DFT results

| Compound | Space group | Method | Result |
|---|---|---|---|
| MoO(AsO4) | P4/n | r²SCAN+U+rVV10 | As–O nearest-neighbor distance 1.68 angstrom; Mo–O nearest-neighbor distance 1.69 angstrom |
| YMgPt$_{2}$Ge$_{2}$ | P$\bar{3}$m1 | r2SCAN | Pt–Ge nearest-neighbor distance 2.49 angstrom; Mg–Pt nearest-neighbor distance 2.86 angstrom; Y–Ge nearest-neighbor distance 3.15 angstrom |
| Hf4CoNi | I422 | r2SCAN | Hf–Co nearest-neighbor distance 2.70 angstrom; Hf–Ni nearest-neighbor distance 2.70 angstrom |
| C$_{2}$H$_{7}$CuNO$_{6}$P$_{2}$ | P2$_{1}$/c | r²SCAN+rVV10 | H–O nearest-neighbor distance 1.02 angstrom; N–H nearest-neighbor distance 1.03 angstrom; H–C nearest-neighbor distance 1.09 angstrom; P–O nearest-neighbor distance 1.50 angstrom; Cu–O nearest-neighbor distance 1.93 angstrom |
| TlGaCl$_{4}$ | P2$_{1}$/m | r²SCAN+rVV10 | Ga–Cl nearest-neighbor distance 2.18 angstrom; Tl–Cl nearest-neighbor distance 3.23 angstrom |
| Fr$_{2}$TlAlCl$_{6}$ | Fm$\bar{3}$m | r²SCAN+rVV10 | Al–Cl nearest-neighbor distance 2.33 angstrom; Tl–Cl nearest-neighbor distance 3.02 angstrom; Fr–Cl nearest-neighbor distance 3.80 angstrom |
| RaBeCl$_{4}$ | Pnna | r²SCAN+rVV10 | Be–Cl nearest-neighbor distance 2.02 angstrom; Ra–Cl nearest-neighbor distance 3.22 angstrom |
| C$_{20}$H$_{20}$F$_{6}$PS$_{12}$ | P1 | r²SCAN+rVV10 | C–H nearest-neighbor distance 1.08 angstrom; first-neighbor distance r(C–C) 1.34 angstrom; P–F nearest-neighbor distance 1.61 angstrom; C–S nearest-neighbor distance 1.73 angstrom |
| PbRaSe₂ | Pmm2 | r²SCAN+rVV10 | Pb–Se nearest-neighbor distance 2.92 angstrom; Ra–Se nearest-neighbor distance 3.26 angstrom |
| Ca$_{2}$PtP | Amm2 | r2SCAN | Pt–P nearest-neighbor distance 2.40 angstrom; Ca–P nearest-neighbor distance 2.90 angstrom; Ca–Pt nearest-neighbor distance 2.91 angstrom |
| Sc8RuBi2 | Immm | r2SCAN | Sc–Ru nearest-neighbor distance 2.52 angstrom; first-neighbor distance r(Sc–Sc) 3.11 angstrom; Sc–Bi nearest-neighbor distance 3.16 angstrom |
| (HPOCl$_{3}$)(AsF$_{6}$) | Pnma | r²SCAN+rVV10 | H–O nearest-neighbor distance 1.02 angstrom; H–F nearest-neighbor distance 1.47 angstrom; P–O nearest-neighbor distance 1.52 angstrom; As–F nearest-neighbor distance 1.72 angstrom; P–Cl nearest-neighbor distance 1.95 angstrom |
| UBaRb₂Se₄ | P2/m | r²SCAN+rVV10 | U–Se nearest-neighbor distance 2.80 angstrom; Ba–Se nearest-neighbor distance 3.21 angstrom; Rb–Se nearest-neighbor distance 3.36 angstrom |
| FeRh$_{2}$Pd | P4/mmm | r2SCAN | Fe–Rh nearest-neighbor distance 2.56 angstrom; first-neighbor distance r(Pd–Pd) 2.75 angstrom |
| RbAg$_{2}$Cd$_{2}$Cl$_{7}$ | I4/mmm | r²SCAN+rVV10 | Cd–Cl nearest-neighbor distance 2.54 angstrom; Ag–Cl nearest-neighbor distance 2.68 angstrom; Rb–Cl nearest-neighbor distance 3.64 angstrom |
| RbKPtSe$_{2}$ | Imm2 | r²SCAN+rVV10 | Pt–Se nearest-neighbor distance 2.49 angstrom; K–Se nearest-neighbor distance 3.37 angstrom; Rb–Se nearest-neighbor distance 3.41 angstrom |
| Mg$_{8}$AuSn$_{2}$ | Immm | r2SCAN | Mg–Au nearest-neighbor distance 2.65 angstrom; Mg–Sn nearest-neighbor distance 3.01 angstrom; first-neighbor distance r(Mg–Mg) 3.07 angstrom |
| La$_{6}$Bi$_{3}$As$_{2}$Te | C2/m | r²SCAN+rVV10 | La–As nearest-neighbor distance 3.10 angstrom; La–Bi nearest-neighbor distance 3.21 angstrom; La–Te nearest-neighbor distance 3.25 angstrom |
| Nb$_{4}$PTe$_{4}$ | Pbam | r²SCAN+rVV10 | first-neighbor distance r(P–P) 2.42 angstrom; Nb–P nearest-neighbor distance 2.54 angstrom; Nb–Te nearest-neighbor distance 2.83 angstrom |
| ScCu$_{3}$ | Pmmn | r2SCAN | first-neighbor distance r(Cu–Cu) 2.52 angstrom; Sc–Cu nearest-neighbor distance 2.68 angstrom |
| SrPdCuSbAs | P4/nmm | r2SCAN | Pd–As nearest-neighbor distance 2.53 angstrom; Cu–Sb nearest-neighbor distance 2.66 angstrom; Sr–As nearest-neighbor distance 3.36 angstrom |
| Ba$_{4}$NiTa$_{10}$O$_{30}$ | C2 | r²SCAN+U | Ta–O nearest-neighbor distance 1.89 angstrom; Ni–O nearest-neighbor distance 2.08 angstrom; Ba–O nearest-neighbor distance 2.67 angstrom |
| Ba$_{3}$PbHf$_{2}$O$_{9}$ | P$\bar{3}$m1 | r2SCAN | Hf–O nearest-neighbor distance 2.07 angstrom; Pb–O nearest-neighbor distance 2.16 angstrom; Ba–O nearest-neighbor distance 2.97 angstrom |
| PdPt$_{3}$Sb$_{8}$ | R$\bar{3}$ | r2SCAN | Pt–Sb nearest-neighbor distance 2.69 angstrom; Pd–Sb nearest-neighbor distance 2.70 angstrom |